DFT results

crystal, case, theory, remark, result
interstitial H in non-crystalline Sn-Zn oxide of metal ratio Sn:Zn = 1:1, averaged across samples, HISS + transition-state theory with r²SCAN prefactors, "a learned potential made the glass; the activation energy is too high, to judge by measurements on In-Ga-Zn oxides", "log10 of the defect's diffusivity in cm²/s (at 100 °C, Fermi level at the conduction band minimum, with trapping at charge -1) -19.0; log10 of the defect's diffusivity in cm²/s (at 200 °C, Fermi level at the conduction band minimum, with trapping at charge -1) -15.3; log10 of the defect's diffusivity in cm²/s (at 300 °C, Fermi level at the conduction band minimum, with trapping at charge -1) -12.8; log10 of the defect's diffusivity in cm²/s (at 400 °C, Fermi level at the conduction band minimum, with trapping at charge -1) -11.1"
interstitial H in amorphous In-Sn-Zn oxide (In:Sn:Zn = 4:1:1), 150-atom sample no. 6, HSE06 + transition-state theory with r²SCAN prefactors, "a learned potential made the glass; the activation energy is too high, to judge by measurements on In-Ga-Zn oxides", "log10 of the defect's diffusivity in cm²/s (charge +1, at 100 °C) -20.0; log10 of the defect's diffusivity in cm²/s (charge +1, at 200 °C) -16.0; log10 of the defect's diffusivity in cm²/s (charge +1, at 300 °C) -13.4; log10 of the defect's diffusivity in cm²/s (charge +1, at 400 °C) -11.6"
amorphous indium gallium zinc oxide (In:Ga:Zn = 10:1:1 in atomic ratio) with interstitial hydrogen, "177-atom supercell, sample 5", r²SCAN + transition-state theory, "a learned potential made the glass; the activation energy is too high, to judge by measurements", "log10 of the defect's diffusivity in cm²/s (charge +1, at 100 °C) -16.3; log10 of the defect's diffusivity in cm²/s (charge +1, at 200 °C) -13.1; log10 of the defect's diffusivity in cm²/s (charge +1, at 300 °C) -11.1; log10 of the defect's diffusivity in cm²/s (charge +1, at 400 °C) -9.7"
interstitial H in non-crystalline In-W oxide of metal ratio In:W = 14:1, "156-atom supercell, sample 3", HSE06 (relaxed in HSE06) + transition-state theory with r²SCAN prefactors, "a learned potential made the glass; the activation energy is too high, to judge by measurements on In-Ga-Zn oxides", "log10 of the defect's diffusivity in cm²/s (charge +1, at 100 °C) -19.2; log10 of the defect's diffusivity in cm²/s (charge +1, at 200 °C) -15.5; log10 of the defect's diffusivity in cm²/s (charge +1, at 300 °C) -13.1; log10 of the defect's diffusivity in cm²/s (charge +1, at 400 °C) -11.4"
interstitial H in amorphous Ga-Zn oxide (Ga:Zn = 1:1), 162-atom sample no. 8, DD-PBE0 + transition-state theory with r²SCAN prefactors, "a learned potential made the glass; the activation energy is too high, to judge by measurements", "log10 of the defect's diffusivity in cm²/s (at 100 °C, Fermi level at the conduction band minimum, with trapping at charge -1) -19.0"
interstitial H in non-crystalline In-Ge oxide of metal ratio In:Ge = 5:1, "155-atom supercell, sample 2", HISS + transition-state theory with r²SCAN prefactors, "a learned potential made the glass; the activation energy is too high, to judge by measurements on In-Ga-Zn oxides; corrected for the glass's own relaxation", "log10 of the defect's diffusivity in cm²/s (charge +1, at 100 °C) -20.9; log10 of the defect's diffusivity in cm²/s (charge +1, at 200 °C) -16.9; log10 of the defect's diffusivity in cm²/s (charge +1, at 300 °C) -14.3; log10 of the defect's diffusivity in cm²/s (charge +1, at 400 °C) -12.5"
"V_O defect in amorphous In-Ga-Zn oxide, In/Ga/Zn = 2/3/1", "174-atom supercell, sample 4", HSE06 (relaxed in HSE06) + transition-state theory with r²SCAN prefactors, a learned potential made the glass; not checked against measurements; corrected for the glass's own relaxation, "log10 of the defect's diffusivity in cm²/s (at 100 °C, Fermi level at the conduction band minimum, with trapping at charge 0) -17.2; log10 of the defect's diffusivity in cm²/s (at 200 °C, Fermi level at the conduction band minimum, with trapping at charge 0) -13.8; log10 of the defect's diffusivity in cm²/s (at 300 °C, Fermi level at the conduction band minimum, with trapping at charge 0) -11.6; log10 of the defect's diffusivity in cm²/s (at 400 °C, Fermi level at the conduction band minimum, with trapping at charge 0) -10.0"
amorphous indium gallium zinc oxide (In:Ga:Zn = 1:4:1 in atomic ratio) with interstitial hydrogen, "174-atom supercell, sample 8", HISS + transition-state theory with r²SCAN prefactors, "a learned potential made the glass; the activation energy is too high, to judge by measurements", "log10 of the defect's diffusivity in cm²/s (at 100 °C, Fermi level at the conduction band minimum, with trapping at charge -1) -23.6; log10 of the defect's diffusivity in cm²/s (at 200 °C, Fermi level at the conduction band minimum, with trapping at charge -1) -18.7; log10 of the defect's diffusivity in cm²/s (at 300 °C, Fermi level at the conduction band minimum, with trapping at charge -1) -15.5"
an O vacancy in amorphous In-Ga-Zn oxide (In:Ga:Zn = 3:1:1), mean over samples, HSE06 (relaxed in HSE06) + transition-state theory with r²SCAN prefactors, a learned potential made the glass; not checked against measurements, "log10 of the defect's diffusivity in cm²/s (charge +2, at 100 °C) -19.5"
amorphous indium gallium magnesium oxide (In:Ga:Mg = 1:1:1 in atomic ratio) with interstitial hydrogen, averaged across samples, r²SCAN + transition-state theory, "a learned potential made the glass; the activation energy is too high, to judge by measurements on In-Ga-Zn oxides", "log10 of the defect's diffusivity in cm²/s (charge +1, at 100 °C) -19.4; log10 of the defect's diffusivity in cm²/s (charge +1, at 200 °C) -15.5; log10 of the defect's diffusivity in cm²/s (charge +1, at 300 °C) -13.1; log10 of the defect's diffusivity in cm²/s (charge +1, at 400 °C) -11.3"